Simulation summary

GGA-PBEsol run on β-phase Si3N4 (0001) surface with areal densities of 6.0 NH2/nm² and 6.0 NH/nm², band of the Si-N stretch of NH2 bonded to Si (mixed with the motion of the slab's own bonds; 2 modes per cell) at the reacting site after the step N-H* + Ru(EtCp)(dmpd) → N-Ru(EtCp)* + Hdmpd (dmpd = 2,4-dimethylpentadienyl), 1.5 nm² surface cell (remark: not checked against measurements; the product may have lower forms; rough, from few k-points) finished: infrared band strength per cell, summed over the two in-plane axes = 180 km/mol
GGA-PBEsol run on amorphous SiO2 with 4.1 OH/nm², band of the symmetric Si-Cl stretch of Cl bonded to Si (one mode per cell) at the reacting site after the step O-H* + SiCl4 → O-SiCl3* + HCl, 1.5 nm² surface cell (remark: not checked against measurements; one small patch, and a learned potential made the glass; another conformer than in r2SCAN+rVV10; the product may have lower forms; less sure, as it couples to atoms that were held; rough, from few k-points) finished: infrared band strength per cell, summed over the two in-plane axes = 77 km/mol